First-principles data

Crystal & Symmetry & Theory & Result \\
\hline
orthorhombic MgAlON & Pca2$_{1}$ & r²SCAN & magnesium electric field gradient (V$_{zz}$) -1.37 ×10²¹ V/m²; EFG asymmetry parameter η at the Mg site 0.52; magnitude of C$_{Q}$(Mg) 6.59 MHz; highest Mg NQR frequency 1.88 MHz; aluminum electric field gradient (V$_{zz}$) 2.10 ×10²¹ V/m²; EFG asymmetry parameter η at the Al site 0.14 \\
tetragonal ScFeRh$_{4}$Al$_{2}$ & P4/mmm & r²SCAN & scandium electric field gradient (V$_{zz}$) 0.26 ×10²¹ V/m²; EFG asymmetry parameter η at the Sc site 0.00; magnitude of C$_{Q}$(Sc) 1.41 MHz; highest Sc NQR frequency 0.301 MHz; iron electric field gradient (V$_{zz}$) 2.72 ×10²¹ V/m²; EFG asymmetry parameter η at the Fe site 0.00 \\
monoclinic FrVP$_{2}$S$_{7}$ & C2 & r2SCAN+rVV10 & francium electric field gradient (V$_{zz}$) 14.0 ×10²¹ V/m²; EFG asymmetry parameter η at the Fr site 0.55; vanadium electric field gradient (V$_{zz}$) -7.38 ×10²¹ V/m²; EFG asymmetry parameter η at the V site 0.22; magnitude of C$_{Q}$(V) 9.28 MHz; highest V NQR frequency 1.98 MHz \\
cubic K$_{2}$TeCl$_{6}$ & - & r2SCAN+rVV10 & potassium electric field gradient (V$_{zz}$) 0.00 ×10²¹ V/m²; tellurium electric field gradient (V$_{zz}$) 0.00 ×10²¹ V/m²; chlorine electric field gradient (V$_{zz}$) 14.8 ×10²¹ V/m²; EFG asymmetry parameter η at the Cl site 0.00; magnitude of C$_{Q}$(Cl) 29.3 MHz; highest Cl NQR frequency 14.7 MHz \\
tetragonal Ba$_{2}$CdTe$_{2}$F$_{2}$ & P-4m2 & r2SCAN+rVV10 & tellurium electric field gradient (V$_{zz}$) -26.7 ×10²¹ V/m²; EFG asymmetry parameter η at the Te site 0.57 \\
orthorhombic Cr$_{2}$SiO$_{4}$ & Fddd & r2SCAN+U & chromium electric field gradient (V$_{zz}$) -2.52 ×10²¹ V/m²; EFG asymmetry parameter η at the Cr site 0.98; magnitude of C$_{Q}$(Cr) 9.15 MHz; highest Cr NQR frequency 5.26 MHz; silicon electric field gradient (V$_{zz}$) 1.81 ×10²¹ V/m²; EFG asymmetry parameter η at the Si site 0.37 \\
orthorhombic Tc$_{2}$O$_{7}$ & Pbca & r2SCAN+rVV10 & technetium electric field gradient (V$_{zz}$) 3.05 ×10²¹ V/m²; EFG asymmetry parameter η at the Tc site 0.84; magnitude of C$_{Q}$(Tc) 9.52 MHz; highest Tc NQR frequency 1.49 MHz \\
hexagonal Ti$_{4}$HgCdN$_{2}$ & P-6m2 & r²SCAN & cadmium electric field gradient (V$_{zz}$) -17.6 ×10²¹ V/m²; EFG asymmetry parameter η at the Cd site 0.00; nitrogen electric field gradient (V$_{zz}$) -0.27 ×10²¹ V/m²; EFG asymmetry parameter η at the N site 0.00; magnitude of C$_{Q}$(N) 0.131 MHz; highest N NQR frequency 0.098 MHz \\
cubic Rb$_{3}$AlH$_{6}$ & Fm-3m & r²SCAN & aluminum electric field gradient (V$_{zz}$) 0.00 ×10²¹ V/m²; hydrogen electric field gradient (V$_{zz}$) 0.65 ×10²¹ V/m²; EFG asymmetry parameter η at the H site 0.00; magnitude of C$_{Q}$(H) 0.045 MHz; highest H NQR frequency 0.034 MHz \\
monoclinic KLiAgI$_{3}$ & P2$_{1}$/m & r2SCAN+rVV10 & potassium electric field gradient (V$_{zz}$) -0.182 ×10²¹ V/m²; EFG asymmetry parameter η at the K site 0.39; magnitude of C$_{Q}$(K) 0.266 MHz; highest K NQR frequency 0.136 MHz; lithium electric field gradient (V$_{zz}$) -0.037 ×10²¹ V/m²; EFG asymmetry parameter η at the Li site 0.75 \\
PaHTeBr & R3m & r2SCAN+rVV10 & hydrogen electric field gradient (V$_{zz}$) -0.44 ×10²¹ V/m²; EFG asymmetry parameter η at the H site 0.00; magnitude of C$_{Q}$(H) 0.030 MHz; highest H NQR frequency 0.023 MHz; tellurium electric field gradient (V$_{zz}$) 2.05 ×10²¹ V/m²; EFG asymmetry parameter η at the Te site 0.00 \\
monoclinic Cu$_{7}$Ag & C2/m & r²SCAN & silver electric field gradient (V$_{zz}$) 0.75 ×10²¹ V/m²; EFG asymmetry parameter η at the Ag site 0.25 \\
monoclinic C$_{10}$H$_{17}$N$_{3}$O$_{5}$S & P2$_{1}$ & r2SCAN+rVV10 & sulfur electric field gradient (V$_{zz}$) 22.4 ×10²¹ V/m²; EFG asymmetry parameter η at the S site 0.46; magnitude of C$_{Q}$(S) 37.5 MHz; highest S NQR frequency 19.4 MHz \\
tetragonal Ca$_{4}$YPd$_{5}$ & P4/mmm & r²SCAN & yttrium electric field gradient (V$_{zz}$) 1.29 ×10²¹ V/m²; EFG asymmetry parameter η at the Y site 0.00 \\
orthorhombic TiCuZnGa & Pmmm & r²SCAN & titanium electric field gradient (V$_{zz}$) 0.62 ×10²¹ V/m²; EFG asymmetry parameter η at the Ti site 0.73; magnitude of C$_{Q}$(Ti) 3.70 MHz; highest Ti NQR frequency 0.747 MHz; copper electric field gradient (V$_{zz}$) 1.70 ×10²¹ V/m²; EFG asymmetry parameter η at the Cu site 0.52 \\
hexagonal CaRuB & P-6m2 & r²SCAN & calcium electric field gradient (V$_{zz}$) -3.96 ×10²¹ V/m²; EFG asymmetry parameter η at the Ca site 0.00; magnitude of C$_{Q}$(Ca) 3.91 MHz; highest Ca NQR frequency 0.838 MHz; ruthenium electric field gradient (V$_{zz}$) 6.22 ×10²¹ V/m²; EFG asymmetry parameter η at the Ru site 0.00 \\